{"formula": "Sc6As2PSe3", "sg": "C2/m", "xc": "SCAN", "remark": "doubtful: it includes the strain energy of another functional's geometry", "Sc₂AsSe–Sc₂PSe mixing energy (P4/mmm endmembers as reference) [meV atom⁻¹]": -1.241}